* Ni6AuAg3InSn (P3m1): PET-OMat-S (machine-learned potential) C44 28.89 GPa, highest zone-center phonon frequency of the computed cell 280.3 cm^-1, ΔE_mix vs. P3m1 Ni6AuAg3In2 and P3m1 Ni6AuAg3Sn2 0.642 meV per atom, ν_VRH 0.353, longitudinal wave speed cL in a polycrystal 4.118 km s⁻¹, vt (polycrystal) 1.963 km s⁻¹
* Rh5Co7 (P3m1): PET-OMat-S (machine-learned potential) C44 87.52 GPa, ν_VRH 0.236
* Zr3Co2Cu (P4/mmm): EAM (force field) C44 74.09 GPa, ν_VRH 0.346, longitudinal wave speed cL in a polycrystal 4.850 km s⁻¹, vt (polycrystal) 2.355 km s⁻¹, elastic-constant Debye temperature TD 311.8 K
* Sc3Hf3MnTe2 (P-62m): MACE-MPA-0 (machine-learned potential) C44 45.26 GPa, ν_VRH 0.276, longitudinal wave speed cL in a polycrystal 3.646 km s⁻¹, vt (polycrystal) 2.029 km s⁻¹, elastic-constant Debye temperature TD 241.1 K
* ScZrN2 (R-3m): PET-OMAD-S (machine-learned potential) C44 176.3 GPa, ν_VRH 0.207, longitudinal wave speed cL in a polycrystal 8.588 km s⁻¹, vt (polycrystal) 5.220 km s⁻¹, elastic-constant Debye temperature TD 761.9 K
* CuAuO2 (P63/mmc): MACE-MPA-0 (machine-learned potential) C44 24.37 GPa, ν_VRH 0.398, longitudinal wave speed cL in a polycrystal 4.083 km s⁻¹, vt (polycrystal) 1.683 km s⁻¹, elastic-constant Debye temperature TD 246.2 K
* K5AuO2Te (P4/mmm): DFT-HSE06 C44 8.01 GPa, ν_VRH 0.295, longitudinal wave speed cL in a polycrystal 3.397 km s⁻¹, vt (polycrystal) 1.833 km s⁻¹, elastic-constant Debye temperature TD 195.9 K
* YScIn2N4 (P4mm): PET-MAD-S 1.6+D3(BJ) (machine-learned potential) C44 126.2 GPa, ν_VRH 0.228, longitudinal wave speed cL in a polycrystal 6.886 km s⁻¹, vt (polycrystal) 4.087 km s⁻¹, elastic-constant Debye temperature TD 577.6 K